First-principles data

According to DFT (r2SCAN), Bi2CuPd5 [#51] has an electrons per atom (filled shells, Pd 4d) of 9.4, a band centre from the Fermi level (filled shells, Pd 4d) of -2.77 eV, an electrons per atom (filled shells, Cu 3d) of 9.8, a band centre from the Fermi level (filled shells, Cu 3d) of -2.49 eV, an electrons per atom (filled shells, Bi 6s) of 1.8 and a band centre from the Fermi level (filled shells, Bi 6s) of -11.17 eV. According to r2SCAN+rVV10 shifted to the HSE06 gap, C12H16CaN12O16Rb2 [#12] has a refractive index at long wavelengths of 1.66, an electronic permittivity of 2.75, a refractive index at 589 nm of 1.68, a birefringence at long wavelengths of 0.321, a birefringence at 589 nm of 0.343 and a Abbe number of 43. According to DFT (r2SCAN), Al6Co5 [#71] has an elastic constant (C44) of 114 GPa, an elastic constant (C55) of 88.0 GPa and an elastic constant (C66) of 119 GPa. According to r2SCAN+U, NaTlWF6 [P-31c] has a hole mass (in the ab plane) of 6.5 m_e and a hole mass (along c) of 3.5 m_e.